Computed values

[r2SCAN] orthorhombic YHfN2F (#33): mass per unit volume = 7.57 g cm⁻³, energy relative to the most stable decomposition products = 130 meV atom⁻¹, E_coh per atom = 6.66 eV/atom
[r2SCAN] Y2Mn2C3 (C2/m): enthalpy of formation = -0.35 eV/atom
[PBE+D3] (POBr3)2(Br2) (P-1): mean atomic volume = 31.7 Å³/atom
[PBE] LiCa (Pm-3m): total magnetic moment per atom = 0.00 μB/atom
[HSE06+D3] tetragonal Tl5Se2I (#140): total magnetic moment per atom = 0.00 μB/atom
[r2SCAN+rVV10] RbIn5S8 (C2/m): shear modulus of elasticity = 18 GPa, Young modulus = 48 GPa
[r2SCAN] Ca3GdBi3 (P213): mass per unit volume = 6.78 g cm⁻³, energy relative to the most stable decomposition products = -19 meV atom⁻¹, E_coh per atom = 3.53 eV/atom
[r2SCAN+rVV10, harmonic] Cs3BO3 (P63/m): lowest zone-center optical phonon frequency from r2SCAN (imaginary modes shown as negative) = 40 cm^-1, r2SCAN maximum zone-center phonon frequency without the nonanalytic correction = 1165 cm^-1, lowest cell-doubling phonon frequency (r2SCAN, negative if imaginary) = -16 cm^-1, softest unstable phonon frequency calculated with the r2SCAN functional (negative, or 0 if there is none) = -16 cm^-1, highest r2SCAN phonon frequency = 1212 cm^-1
[r2SCAN+rVV10] orthorhombic Cr2SI3 (#46): mean atomic volume = 28.0 Å³/atom
[r2SCAN+U] rhombohedral CsMnVO4 (#166): energy relative to the most stable decomposition products = 22 meV atom⁻¹
[r2SCAN] orthorhombic FeCoAs (#62): mean atomic volume = 12.7 Å³/atom
[r2SCAN+U] rhombohedral CsLi2FeF6 (#166): mass per unit volume = 3.65 g cm⁻³, energy relative to the most stable decomposition products = 55 meV atom⁻¹
[r2SCAN+U] hexagonal FeB3O6 (#194): mean atomic volume = 12.7 Å³/atom
[r2SCAN] EuRhSiH (P4/nmm): mass per unit volume = 7.19 g cm⁻³, energy relative to the most stable decomposition products = 19 meV atom⁻¹, E_coh per atom = 4.56 eV/atom, electronic density of states at the Fermi level N(EF) = 0.69 per eV per atom
[r2SCAN+rVV10] cubic LiTl2WCl6 (#225): calculated Eg^dir = 2.12 eV
[r2SCAN+rVV10] orthorhombic PaOClF2 (#62): mean atomic volume = 16.0 Å³/atom